First-principles data

We ran r²SCAN on HSE06 geometries on substitutional beryllium on the indium site in bixbyite indium(III) oxide (charge +1, spin 1, on the In site with 6 O at a mean 2.19 Å, about C1 symmetry, nucleus: In with 6 O at 2.12 to 2.27 Å, 2.23 Å from the atom with the most spin) (remark: a lower, rearranged state exists) and found that its quadrupolar coupling constant CQ of ¹¹⁵In is 115 MHz and its spin-up minus spin-down electron count in the atom's Voronoi cell is -0.006 electrons.